Simulation summary

formula, symmetry, case, method, remark, result
Σ3 (110) twist grain boundary in diamond-cubic Ge, -, -, r²SCAN, not checked against measurements, work of separation 1.83 J/m²
"InGaZnO₄ (amorphous, low density, 4.75 g/cm³)", -, "O atom (bonded to 2 Ga and 1 Zn; 2.97 Å from the defect) at interstitial H (charge -1; as a hydroxyl; nearest metals Ga at 2.4 Å, Zn at 2.6 Å, In at 2.6 Å, Ga at 3.0 Å and Ga at 3.1 Å)", r²SCAN, "not checked against measurements; a learned potential made the glass; metals trap two of the electrons, and in HSE06 such forms are almost never as stable as charge +1; includes a lasting rearrangement of the glass; without the cell's charged background, about 0.2 eV higher per unit of positive charge; with the core hole its sign may differ", initial-state O 1s binding-energy shift (relative to its element's mean in the defect-free film) -0.41 eV; initial-state O 1s binding-energy shift (relative to the same atom without the defect) 0.35 eV
gas-phase reaction Al(CH3)3 + Si(OH)(OSiH3)3 → Al(CH3)2(OH) + Si(CH3)(OSiH3)3, -, second reactant: a molecular model of a lone silanol; surface modeled: silica, r²SCAN-D4//ωB97X-D3(BJ), not checked against measurements, reaction enthalpy at 298 K -40.6 kJ/mol
vacancy–substitutional complex V_Se–Hf_W in a freestanding 2H-WSe₂ sheet, -, -, r²SCAN+rVV10, such values missed their lab check, transition level above valence band (+1/0) -0.24 eV; transition level below conduction band (+1/0) 1.94 eV; transition level relative to the vacuum level (+1/0) -5.58 eV; transition level above valence band (0/-1) 0.52 eV; transition level below conduction band (0/-1) 1.18 eV; transition level relative to the vacuum level (0/-1) -4.82 eV
a-InGaZnO (In:Ga:Zn = 1:1:4), -, "O atom (neighbours Ga at 1.81 Å (which has 3 O), Zn at 1.99 Å (5 O), In at 2.12 Å (5 O); 2.75 Å from the defect) at an O vacancy holding two H (charge 0; as two H on metals; the missing O was bonded to 1 Ga and 2 Zn; nearest metals Zn at 1.8 Å, Zn at 1.9 Å, Ga at 2.4 Å, Zn at 3.3 Å and Ga at 3.3 Å)", LAK ΔSCF on r²SCAN geometries, not checked against measurements; a learned potential made the glass, core-level O 1s binding-energy shift (relative to its element's mean in the defect-free film) -0.41 eV
Ti, "P6₃/mmc, No. 194", "vacancy-mediated migration of Mo, substituting for Ti, as a complex with a vacant Ti site", PBEsol on r²SCAN geometries, not checked against measurements, solute-vacancy binding energy (positive if they attract) 0.13 eV
m-HfO₂, -, "Ru-for-Hf substitution, overall spin moment 2 μB when the defect charge is 0, 1 μB when it is -1", HSE06, -, mass-weighted displacement ΔQ between the charge states (0/-1) 1.49 amu^½ Å; largest displacement of an atom between the charge states (0/-1) 0.09 Å
AlN, -, "Ge-for-N substitution, charge -1, atom: Al with 3 N at 1.89 to 1.90 Å and 1 Ge at 2.20 Å, 2.2 Å from the defect", r²SCAN ΔSCF, "such values missed their lab check, which had only other elements", core-level Al 2p binding-energy shift (relative to the perfect crystal) -1.46 eV; initial-state part of the Al 2p shift (relative to the perfect crystal) -1.07 eV; final-state (screening) part of the Al 2p shift (relative to the perfect crystal) -0.39 eV
rutile TiO₂ with 2 Ti replaced by Al and 1 oxygen vacancy in a supercell of 8 formula units, -, "most stable configuration found, (001)-oriented film coherently strained on RuO₂, Cm symmetry, ideal rutile axes with a ≤ b", PBEsol on r²SCAN+rVV10 geometries, not checked against measurements, mean Born effective charge of O along a -2.59 e; mean Born effective charge of O along b -2.59 e; mean Born effective charge of O along c -3.02 e
tetragonal Hf₀.₅Zr₀.₅O₂ (P42/nmc) with cation sites 12.5% occupied by Nb and 3.12% vacant as charge compensation, -, "cell and ions relaxed to zero stress, single Zr₁₄Hf₁₃Nb₄O₆₄ SQS cell", HSE06, "not checked against measurements; the tetragonal cell is distorted, and is tetragonal only on average", calculated band gap (counting any defect levels) 4.82 eV
non-crystalline Ta₂O₅ with 4.7 surface OH groups per square nanometer, -, "MoF6 adsorbed, in-plane cell area 1.27 nm²", transition-state theory on optB88-vdW//r²SCAN+rVV10, not checked against measurements; includes a surface proton's move; one patch of a glass that a learned potential made; the slab has a lower form, Arrhenius activation energy of molecular desorption (250 °C) 1.39 eV; log10 of the rate constant of molecular desorption in s⁻¹ (150 °C) 1.4; log10 of the rate constant of molecular desorption in s⁻¹ (250 °C) 4.6; log10 of the rate constant of molecular desorption in s⁻¹ (350 °C) 6.7; log10 of the rate constant of molecular desorption in s⁻¹ (450 °C) 8.2
the gas-phase reaction BHF2 → BF2 + H, -, -, a collision-limit estimate on ωB97M(2)//PBE0-D3(BJ), not checked against measurements, log10 of an upper bound on the high-pressure rate constant in s⁻¹ (200 °C) -33.4; log10 of an upper bound on the high-pressure rate constant in s⁻¹ (300 °C) -24.6; log10 of an upper bound on the high-pressure rate constant in s⁻¹ (400 °C) -18.4